Calculated properties

Zr3YN4 (space group Pm-3m), neutral nitrogen monovacancy (V_N) (next to 6 Zr), 32 atoms per supercell, pure elements as reference | HSE06 (remark: doubtful: it includes the strain energy of another functional's geometry) | formation energy 3.33 eV
Al3CuNiCo (space group P4mm) | PBEsol | transverse speed of sound in a polycrystal 3.811 km/s | elastic Debye temperature 552.5 K